DFT results

monoclinic HfO2 [P21/c], Al on Hf's site next to In on Hf's site, charge -1, spin 1/2, about C1 symmetry, nucleus: Hf with 7 O at 2.04 to 2.25 Å, 6.69 Å from the atom with the most spin; HSE06 (remark: this charge is never the stable one; the isotropic part lacks core polarization); ¹⁷⁷Hf isotropic hyperfine parameter a$_{iso}$ 1.29 MHz; ¹⁷⁷Hf anisotropic hyperfine parameter b (A∥ = a + 2b) 0.19 MHz